With r2SCAN+rVV10, we obtain for a surface N atom (bonded to 3 Si, and to Ru of the adsorbate; 1.1 Å below the adsorbate-free surface's top heavy atom) beside the adsorbed product of the step N-H* + Ru(EtCp)2 → N-Ru(EtCp)* + EtCpH on β-Si3N4(0001) with 6.0 NH2 and 6.0 NH per nm² (coverage 0.67 per nm²) (remark: the product may have lower forms) a smallest bond length d(N–Si) of 1.77 angstrom, a maximum bond distance r_max(N–Si) of 1.78 angstrom and an interatomic distance of the N-Ru bond (substrate to adsorbate) of 2.51 angstrom.

With r2SCAN+rVV10, we obtain for an N atom (bonded to 3 Si, and to Ti of the surface) of intact adsorbed trisilylamine on bare TiN(100) (coverage 0.86 per nm²) (remark: at best metastable, as a reacted form is lower) a smallest bond length d(N–Si) of 1.77 angstrom, a maximum bond distance r_max(N–Si) of 1.83 angstrom, a N–Ti bond length to the surface of 2.41 angstrom and a height h above the top non-H atom of the adsorbate-free slab of 2.2 angstrom.